compound  symmetry  case  functional  remark  result
4H-SiC (space group P6₃mc) in which Ga replaces 2.78% of the C atoms (1.3×10²¹ cm⁻³)  -  uncharged dopants in a regular array, each on a hexagonal site next to 4 silicon atoms, r2SCAN lattice as before doping, 3m symmetry at the dopant, SOC ignored  TASK on r²SCAN geometries  not checked against measurements; another form is close in energy, and other methods may prefer it; the valence band edge is ill-defined  calculated mean energy of the lowest majority-spin impurity band in the gap (above the valence band edge) 0.44 eV; calculated bottom of the lowest majority-spin impurity band in the gap (above the valence band edge) 0.15 eV; calculated top of the lowest majority-spin impurity band in the gap (above the valence band edge) 0.59 eV; electron filling of the lowest-lying majority-spin impurity band within the bandgap 100 %; share on Ga of the lowest majority-spin impurity band in the gap 32 %; share on Ga's neighbors of the lowest majority-spin impurity band in the gap 26 %
Si-Ge bond oxidation in an aqueous medium with H$_{2}$SO$_{5}$ as the oxidizing agent (SiGe represented by a Si(GeH$_{3}$)(OH)$_{2}$-GeH$_{3}$ cluster)  -  3 additional explicit water molecules, 1 M preassociated etchant, single-step oxidation  PBE0-D3(BJ)/SMD//B3LYP-D4  this method missed its lab check; the change with temperature is unreliable; a structure keeps a stray imaginary mode; ωB97M-V's barriers for Ge and SiGe are far above those from measured etch rates  log10 of the Eyring rate constant per bond (s⁻¹) at 80 °C and 1 M preassociated etchant -0.4; log10 of the Eyring rate constant per bond (s⁻¹) at 130 °C and 1 M preassociated etchant 0.1
amorphous InGaZnO$_{4}$  -  O atom (bonded to 1 In and 2 Ga; 3.31 Å from the defect) at an O vacancy (charge 0; the missing O was bonded to 2 Ga and 1 Zn; nearest metals Ga at 2.3 Å, Zn at 2.7 Å, Ga at 3.1 Å, Ga at 3.2 Å and Zn at 3.5 Å)  HSE06 on r²SCAN geometries  such values missed their lab check; a learned potential made the glass; includes a lasting rearrangement of the glass  electric quadrupole coupling constant C_Q of the O-17 nucleus 5.33 MHz
S interstitial defect inside an unsupported 2H-WS$_{2}$ monolayer with 4% in-plane biaxial tensile strain  -  -  r²SCAN+rVV10+SOC  the same atoms are lower as another defect; such values missed their lab check  donor level (+/0) above E$_{v}$ -0.17 eV; donor level (+/0) below E$_{c}$ 1.16 eV; Fermi-level position of the +1/0 charge-state transition, with the vacuum level as zero -5.85 eV
the gas-phase reaction Ru(hfac)3 → Ru(hfac)2 + hfac  -  hfac: hexafluoroacetylacetonato  PBE0-D3(BJ)  not checked against measurements  reaction enthalpy for bond cleavage at 298 K 325.7 kJ/mol; ΔS of reaction at T = 298 K and p = 1 bar 236 J/(mol K)
amorphous indium zinc oxide with an atomic In:Zn ratio of 2:1  -  In atom (neighbours O at 2.08, 2.11 and 2.14 Å; nearest metal In at 3.39 Å; 2.0 Å from the defect) with the most spin in its sphere at an O vacancy (charge +1; the missing O was bonded to 3 In; nearest metals In at 2.0 Å, In at 2.1 Å, In at 2.9 Å, In at 3.2 Å and In at 3.7 Å)  HSE06 on r²SCAN geometries  not checked against measurements; a learned potential made the glass; it may ionize in a larger cell; this method's Ga and In couplings were 30 to 70% too small in two measured radicals; the isotropic part lacks core polarization; this form is never the stable one in HSE06  ¹¹⁵In isotropic hyperfine coupling constant 4203 MHz; smallest-magnitude principal value of the ¹¹⁵In hyperfine tensor 4135 MHz; principal ¹¹⁵In hyperfine coupling constant of intermediate magnitude 4140 MHz; A$_{max}$(¹¹⁵In) (hyperfine principal value of largest magnitude) 4334 MHz
isolated surface vacancy on fcc-Al(331)  -  non-reconstructed surface  r²SCAN + transition-state theory with r²SCAN vibrations  this method missed its lab check on pure metals' adatoms  log10 of the defect diffusion coefficient along [$\bar{1}$10] in cm²/s at 300 °C -7.7; log10 of the mass-transfer surface diffusivity δ$_{s}$·D$_{s}$ in cm^3/s along [$\bar{1}$10] at 100 °C -21.3; log10 of the mass-transfer surface diffusivity δ$_{s}$·D$_{s}$ in cm^3/s along [$\bar{1}$10] at 300 °C -17.4; log10 of the mass-transfer surface diffusivity δ$_{s}$·D$_{s}$ in cm^3/s along [$\bar{1}$10] at 400 °C -16.2
alpha-Al$_{2}$O$_{3}$  -  $\mathrm{P_{O}}$ defect, zero net charge, N↑ − N↓ = 1  PBEsol  -  smallest eigenvalue of the on-site force-constant matrix of P 8.3 eV/Å²; on-site IFC of P (intermediate axis) 26.3 eV/Å²; maximum principal value of the onsite force-constant tensor Φ$_{ii}$ of the phosphorus atom 37.6 eV/Å²
IrCp adsorbed on Ir(111) precovered with 5.8 O per nm²  -  1.03 nm² cell  RPBE//rev-vdW-DF2  the same calculation in rev-vdW-DF2 missed its lab check on clean surfaces  formation energy relative to Ir(s), CH$_{4}$(g) and H$_{2}$(g) 6.38 eV; change in adsorption energy relative to the clean surface (positive = weaker binding) 0.32 eV
amorphous In-Ga-Zn oxide (In:Ga:Zn = 2:1:1)  -  Zn atom (bonded to 4 O; 2.56 Å from the defect) at interstitial H (charge +1; as a hydroxyl; nearest metals Ga at 2.5 Å, Zn at 2.6 Å, In at 2.7 Å, Zn at 2.8 Å and In at 3.0 Å)  r2SCAN  such values missed their lab check; a learned potential made the glass; includes a lasting rearrangement of the glass  ⁶⁷Zn quadrupolar coupling constant C_Q 31.6 MHz; η$_{Q}$ 0.48
clean (0001) surface of cobalt  -  B atom (in BCl; bonded to Cl, and to 3 Co of the surface) of reacted BCl3 (split into BCl (on Co) and 2 × Cl (on Co)), at a coverage of 1.19/nm²  r²SCAN on r²SCAN+rVV10 geometries  other products may be lower  ground-state QTAIM charge of B 0.58 e; Bader charge of B with the core hole (hole charge included) -0.38 e; B local magnetic moment (spin part, ground state) -0.13 μ_B; on-site spin magnetic moment μ$_{s}$ of B (XPS final state, with core hole) -0.10 μ_B; gain in QTAIM electron population of the adsorbate due to the core hole (exaggerates the charge transfer) 1.46
Ru  P63/mmc  N-N pair (interstitial N), 96-site supercell  r2SCAN  -  N–N interatomic distance (most energetically favourable geometry identified) 4.31 Å
the aqueous equilibrium [Pt(H2O)4]²⁺ + C3H3N2⁻ ⇌ [Pt(C3H4N2)(OH)(H2O)2]⁺ + H2O  -  ligand, in any protonation state: imidazole  ωB97M-V/SMD//B3LYP-D4 with no outer waters  this method missed its lab check; the method's mean absolute error on like measurements is 8.1 log units  log K for binding at 25 °C 34.0; standard reaction Gibbs energy at 25 °C -194.0 kJ/mol
enol-Hacac adsorbed on clean RuAl(110)  -  adsorbed without dissociation, 1.00/nm²  r²SCAN+rVV10  -  shortest C_ads–Ru_surf bond distance 2.16 Å; shortest O_ads–Al_surf bond distance 1.86 Å; shortest H_ads–Ru_surf bond distance 1.82 Å; largest change in C–O bond distance upon adsorption 0.142 Å; largest change in C–H bond distance upon adsorption 0.112 Å; largest C-C bond length change upon adsorption 0.052 Å
bare CoSi2(111), ending in a Si-Co-Si trilayer  -  surface Si atom (bonded to 3 Co, and to C of the adsorbate; 0.2 Å above the adsorbate-free surface's top heavy atom) beside intact adsorbed CF, coverage 0.91 per nm²  r²SCAN+rVV10  at best metastable, as a reacted form is lower; a bond of the surface opens  distance from Si to its nearest bonded Co neighbour 2.34 Å; max. Si-Co bond distance 2.38 Å; Si–C bond length to the adsorbate 2.01 Å
second intermediate in the aqueous cleavage of the Si-O bond of SiF3-OSi(NH2)3 (a cluster model of silicon oxynitride) by OH⁻  -  3 further explicit waters, etchant at 1 mol/L, associative path; at this point: adduct  ωB97M-V/SMD//B3LYP-D4  -  Wiberg bond order between the central Si and the leaving O 0.69; partial charge on the central Si from IAO population analysis 1.99 e; q$_{IAO}$(leaving O) -1.02 e
gas-phase dissociative ionization e⁻ + SiMe(NMe2)3 → Si(NMe2)3⁺ + CH3 + 2 e⁻  -  -  PBE0-D3(BJ)//ωB97X-D3(BJ)  not checked against measurements  thermochemical threshold E$_{th}$(0 K) 8.76 eV
gas-phase dissociative ionization e⁻ + ZnEt(iBu) → Zn(iBu)⁺ + C2H5 + 2 e⁻  -  -  r²SCAN-D4//ωB97X-D3(BJ)  not checked against measurements  thermochemical threshold E$_{th}$(0 K) 9.41 eV
the reaction NBN* → BN* + N* on Mo(110)  -  -  rev-vdW-DF2  this method missed its lab check  reaction barrier measured from the adsorbed reactant 1.00 eV
bare, unpassivated NiSi(010) (space group No. 62, Pnma setting, b shortest)  -  surface Ni atom (bonded to 4 Si, and to C and In of the adsorbate; 0.4 Å above the adsorbate-free surface's top heavy atom) beside intact adsorbed InMe3, at a coverage of 0.89/nm²  PBEsol ΔSCF on r²SCAN+rVV10 geometries  its lab check passed, but had no case like this; the thin slab distorts; the surface is metastable, as it has a lower form; partly dissociated, with a bond stretched by over 18%; at best metastable, as a reacted form is lower  Ni 2p3/2 chemical shift referenced to the substrate's own Ni 2p3/2 line -0.53 eV
HfCl4 adsorbed on α-cristobalite SiO2(101) with 4.9 Cl per nm²  -  coverage 0.61 per nm², intact  r²SCAN+rVV10  -  Q$_{Bader}$(adsorbate), net -0.01 e; vacuum-level change caused by the adsorbate 0.24 eV
gaseous POF2  -  name: difluorooxophosphorus  B2GP-PLYP-D3(BJ)//ωB97X-D3(BJ)  not checked against measurements  vertical IP 11.40 eV; adiabatic IP 10.03 eV; E(neutral) − E(anion) with both at the neutral equilibrium geometry 2.37 eV; adiabatic electron affinity 3.22 eV; anion vertical detachment energy 3.99 eV
beta-Si$_{3}$N$_{4}$  -  $\mathrm{Ga_{Si}}$ defect, charge 0, spin 1/2, about Cs symmetry, nucleus: Ga with 4 N at 1.85 to 1.95 Å, part of the defect, 1.95 Å from the atom with the most spin  HSE06  -  nuclear quadrupole coupling constant (NQCC) of gallium-69 26.1 MHz; quadrupolar asymmetry parameter η$_{Q}$ 0.32; Voronoi atomic spin population ρ -0.005 electrons; N$_{s}$↑ − N$_{s}$↓ in the atom's PAW sphere -0.003 electrons; net p-electron spin within the atom's projector augmented-wave sphere -0.009 electrons; d-projected spin magnetization within the atom's PAW sphere 0.005 electrons
reaction Ta(CH3O)N* → TaN* + CH3O* on N-terminated ε-TaN(10-11)  -  -  rev-vdW-DF2  this method missed its lab check  reaction barrier measured from the adsorbed reactant 1.30 eV